Calculated properties

According to r²SCAN, Ca2PF (space group R-3m) has a formation energy from the elements of -2.22 eV per atom.

According to optB86b-vdW, Ge2As2Te5 (space group P-3m1) has a formation energy from the elements of -0.04 eV per atom.

At the r²SCAN level, CoPt4 (space group I4/mmm) shows a formation energy from the elements of -0.08 eV per atom.

At the r²SCAN level, Na3ScCl6 (space group P2_1/c) shows a formation energy from the elements of -2.24 eV per atom.